{"compound": "Ag₂ZnSn", "space_group": "I4̄m2", "method": "GGA-PBEsol", "ΔEf [eV per atom]": 0.02}
{"compound": "Rb₂LuGaBr₆", "space_group": "R3̄", "method": "GGA-PBEsol", "a-axis length [Å]": 8.064, "c [Å]": 18.57, "ρ_calc [g/cm3]": 4.263, "mean distance to the closest neighbouring atom [Å]": 2.891, "average bond length from Br to its 2 closest atoms [Å]": 2.866}
{"compound": "Pb₄SeTe₃", "space_group": "P4/mmm", "method": "HSE", "mean atomic volume [A^3/atom]": 33.4}
{"compound": "MgZnHgO₃", "space_group": "P2/m", "system": "+2% uniaxial strain along [001], other dimensions held", "method": "r²SCAN", "εs": 15.4}